First-principles data

- TaNbNi2Al4 (Cm): RPBE volume 15.1 Å³/atom
- Zr₆GaAl₅ (C2/m, No. 12): PET-OMAD-S (machine-learned potential) volume 18.7 Å³/atom